First-principles data

CdCN2 in R-3m / r²SCAN / percent change of axes for 1 percent of volume (a) 0.47 / percent change of axes for 1 percent of volume (c) 0.05
orthorhombic-I ZrO2 in Pbca / r²SCAN / percent change of axes for 1 percent of volume (a) 0.38 / percent change of axes for 1 percent of volume (b) 0.35 / percent change of axes for 1 percent of volume (c) 0.27
In3SbS6 in P21/m / r2SCAN+rVV10 / percent change of axes for 1 percent of volume (a) 0.25 / percent change of axes for 1 percent of volume (b) 0.14 / percent change of axes for 1 percent of volume (c) 0.31
Cu2SnO3 in Imm2 / r²SCAN / percent change of axes for 1 percent of volume (a) -0.22 / percent change of axes for 1 percent of volume (b) -0.12 / percent change of axes for 1 percent of volume (c) 1.33
GaVO4 in Cmcm / r²SCAN / percent change of axes for 1 percent of volume (a) 0.12 / percent change of axes for 1 percent of volume (b) 0.47 / percent change of axes for 1 percent of volume (c) 0.41
CaZn3O4 in Cm / r²SCAN / percent change of axes for 1 percent of volume (a) 0.39 / percent change of axes for 1 percent of volume (b) 0.28 / percent change of axes for 1 percent of volume (c) 0.40
hafnium oxysulfate (HfO(SO4)) in Pnma / r²SCAN / percent change of axes for 1 percent of volume (a) 0.22 / percent change of axes for 1 percent of volume (b) 0.43 / percent change of axes for 1 percent of volume (c) 0.35
La3Cu4P4O2 in I4/mmm / r²SCAN / percent change of axes for 1 percent of volume (a) 0.27 / percent change of axes for 1 percent of volume (c) 0.46